- wurtzite-phase Al0.86B0.14N(0001) layer between two platinum (111) contacts held at the same potential, thickness 8 cation planes, cation-ordered alloy (zigzag chains of the less abundant cation), fcc-Pt strained in plane to the ferroelectric, atomically sharp interfaces, monodomain: r2SCAN+rVV10 (remark: not checked against measurements; an electrode reconstructed) out-of-plane zero-field polarization of the structure in the film's middle (counted from the layered hexagonal structure) 138.1 μC/cm², electric displacement field in the film's middle 138.0 μC/cm², out-of-plane strain in the film's middle (relative to the bulk at the same in-plane lattice) 0.0 %
- ferroelectric Pca2_1 Hf0.5Zr0.5O2(001) film sandwiched between W(110) electrodes under short-circuit conditions, 8 cation planes thick, ordered alloy, bcc W strained to fit the film, single domain, polarization counted from cubic fluorite, with Sn in place of all the outermost cations at its top interface, polarized toward the top interface: r2SCAN+rVV10 (remark: not checked against measurements; an interface reacted) out-of-plane zero-field polarization of the structure in the film's middle (counted from cubic fluorite) 62.2 μC/cm², electric displacement field in the film's middle 63.8 μC/cm², out-of-plane strain in the film's middle (relative to the bulk at the same in-plane lattice) -0.8 %
- a shorted capacitor of polar (Pca21) HfO2 (001) between Ti-ended TiN(111) electrodes, 8 cation planes thick, rock-salt TiN strained to fit the film, abrupt single-domain model, polarization counted from cubic fluorite, with 1/2 O added and 1/2 H added for each outermost cation at its top interface, polarized toward the top interface: r2SCAN+rVV10 (remark: not checked against measurements) out-of-plane zero-field polarization of the structure in the film's middle (counted from cubic fluorite) 54.1 μC/cm², electric displacement field in the film's middle 54.2 μC/cm², out-of-plane strain in the film's middle (relative to the bulk at the same in-plane lattice) -0.1 %, mean out-of-plane polar cation-anion offset in the bulk 0.29 Å
- ferroelectric orthorhombic (Pca2_1) Hf0.5Zr0.5O2(111) sandwiched between short-circuited Ir(111) electrodes, 6 cation planes thick, ordered alloy, fcc Ir strained to fit the film, abrupt single-domain model, polarization counted from cubic fluorite, with 1 O removed for each outermost cation at its top interface, polarized away from the top interface: r2SCAN+rVV10 (remark: not checked against measurements) out-of-plane zero-field polarization of the structure in the film's middle (counted from cubic fluorite) 38.4 μC/cm², electric displacement field in the film's middle 40.2 μC/cm², out-of-plane strain in the film's middle (relative to the bulk at the same in-plane lattice) -0.1 %, mean out-of-plane polar cation-anion offset in the bulk 0.17 Å
- wurtzite ZnO(0001) capacitor with N-terminated WN(0001) electrodes under short-circuit boundary conditions, 8-cation-plane slab, WN in the NiAs structure epitaxially strained to the slab, atomically abrupt contacts, no domain walls: r2SCAN+rVV10 (remark: not checked against measurements; an electrode reconstructed; a band edge is near the Fermi level in r2SCAN+rVV10, so carriers may spill into the film) out-of-plane zero-field polarization of the structure in the film's middle (counted from the layered hexagonal structure) 85.8 μC/cm², electric displacement field in the film's middle 86.6 μC/cm²
- ferroelectric Pca2_1 ZrO2(001) film sandwiched between W(110) electrodes under short-circuit conditions, 8 cation planes thick, bcc W strained to fit the film, abrupt single-domain model, polarization counted from cubic fluorite, with 1/2 N added for each outermost cation at its top interface, polarized away from the top interface: r2SCAN+rVV10 (remark: not checked against measurements) out-of-plane zero-field polarization of the structure in the film's middle (counted from cubic fluorite) 58.0 μC/cm², electric displacement field in the film's middle 59.1 μC/cm², out-of-plane strain in the film's middle (relative to the bulk at the same in-plane lattice) -0.3 %, mean out-of-plane polar cation-anion offset in the bulk 0.29 Å
- a shorted capacitor of tetragonal (P4mm) BaTiO3 (001) on SrO-ended SrRuO3(001) and under Pd(001), 17 cation planes thick, ending in TiO2, cubic perovskite SrRuO3 and fcc Pd strained to fit the film, abrupt single-domain model, polarized away from the top interface: r2SCAN+rVV10 (remark: not checked against measurements; a band edge is near the Fermi level in r2SCAN+rVV10, so carriers may spill into the film) out-of-plane zero-field polarization of the structure in the film's middle 31.2 μC/cm²
- wurtzite-phase Al0.86Sc0.14N(0001) layer between two rhodium (111) contacts held at the same potential, thickness 8 cation planes, cation-ordered alloy (zigzag chains of the less abundant cation), fcc-Rh strained in plane to the ferroelectric, atomically sharp interfaces, monodomain: r2SCAN+rVV10 (remark: not checked against measurements) out-of-plane zero-field polarization of the structure in the film's middle (counted from the layered hexagonal structure) 123.6 μC/cm², electric displacement field in the film's middle 123.8 μC/cm², out-of-plane strain in the film's middle (relative to the bulk at the same in-plane lattice) 0.0 %, mean out-of-plane polar cation-anion offset in the bulk 0.56 Å
- ferroelectric Pca2_1 Hf0.5Zr0.5O2(001) film sandwiched between Mo(110) electrodes under short-circuit conditions, film 8 cation planes thick, ordered alloying, bcc Mo at the film's in-plane lattice constant, sharp monodomain, cubic fluorite reference for P, Ta monolayer substituting the top electrode's film-side first plane, polarization pointing from the top interface toward the bottom: r2SCAN+rVV10 (remark: not checked against measurements) out-of-plane zero-field polarization of the structure in the film's middle (counted from cubic fluorite) 55.8 μC/cm², electric displacement field in the film's middle 56.3 μC/cm², out-of-plane strain in the film's middle (relative to the bulk at the same in-plane lattice) -0.1 %, mean out-of-plane polar cation-anion offset in the bulk 0.29 Å
- a shorted capacitor of polar (Pca21) Hf0.5Zr0.5O2 (001) between Ti-ended TiN(111) electrodes, 8 cation planes thick, ordered alloy, rock-salt TiN strained to fit the film, abrupt single-domain model, polarization counted from cubic fluorite, with 1/2 O added and 1/2 H added for each outermost cation at its top interface, polarized toward the top interface: r2SCAN+rVV10 (remark: not checked against measurements) out-of-plane zero-field polarization of the structure in the film's middle (counted from cubic fluorite) 55.1 μC/cm², electric displacement field in the film's middle 55.2 μC/cm², out-of-plane strain in the film's middle (relative to the bulk at the same in-plane lattice) -0.1 %, mean out-of-plane polar cation-anion offset in the bulk 0.29 Å
- ferroelectric Pca2_1 ZrO2(111) film sandwiched between Ru(0001) electrodes under short-circuit conditions, 6 cation planes thick, hcp Ru strained to fit the film, abrupt single-domain model, polarization counted from cubic fluorite, with 1/2 O removed and 1/2 F added for each outermost cation at its top interface, polarized away from the top interface: r2SCAN+rVV10 (remark: not checked against measurements) out-of-plane zero-field polarization of the structure in the film's middle (counted from cubic fluorite) 37.3 μC/cm², electric displacement field in the film's middle 38.8 μC/cm², out-of-plane strain in the film's middle (relative to the bulk at the same in-plane lattice) -0.1 %, mean out-of-plane polar cation-anion offset in the bulk 0.17 Å